Calculated properties

[DFT (r2SCAN)] PbHgBa [P-6m2, #187]: bulk modulus = 33 GPa